LDA on rescaled PBEsol geometries gives the TiN(553) surface [Fm3̄m] (stepped surface vicinal to Ti-ended (111), unreconstructed, PBEsol ground-state edge termination at mid-range μ, 3-fold coordinated Ti as least-coordinated atom, 0.67 more N atoms per period than bulk and terraces) (remark: not checked against measurements) an E_vac − E_F of 4.41 eV. In experiments on TiN (Fm-3m), the work function is 3.74 eV (approximate value). RPBE on rescaled PBEsol geometries predicts that the Co(132) surface [Fm3̄m] (off-cut from (111), not reconstructed) (remark: not checked against measurements) has an E_vac − E_F of 4.18 eV. Experiment gives Co (fcc, Fm-3m) a work function of 5 eV. r2SCAN gives the CoAl(111) surface [Pm3̄m] (3.99 × 6.91 Å² cell, 16.3 Å slab cleaved along a stepped path) an E_vac − E_F of 4.61 eV. LDA on rescaled PBEsol geometries predicts that the (11 9 1̄) surface plane of Rh [Fm3̄m] (off-cut from (110), not reconstructed) (remark: not checked against measurements) has an E_vac − E_F of 4.97 eV. r2SCAN predicts that the ZrC(210) surface [Fm3̄m] (4.71 × 10.54 Å² cell, 15.8 Å slab cleaved along a stepped path) has an E_vac − E_F of 3.82 eV. When ZrC (Fm-3m) is measured, the work function is 3.8 eV. r2SCAN predicts that cleavage along a (001) plane doped with Ru at Mo sites in MoSi₂ [I4/mmm] (C11b structure with 2.44 Ru atoms per nm² (equivalently 1 per 4 2D primitive cells), neutral cell, separation between planes 1.33 Å apart, both faces terminated by Si, relaxed fracture surface with Ru on it) has an E_vac − E_F (of the face with Ru) of 4.70 eV. PBEsol gives the Ni(354) surface [Fm3̄m] (off-cut from (111), not reconstructed) (remark: not checked against measurements) an E_vac − E_F of 4.93 eV. When Ni (fcc, Fm-3m) is measured, the work function is 5.15 eV. RPBE on rescaled PBEsol geometries gives the (734) surface of W [Im-3m] (unreconstructed, vicinal to (211)) (remark: not checked against measurements) an E_vac − E_F of 4.21 eV. As measured, W (Im-3m) has a work function of 4.5 eV (approximate).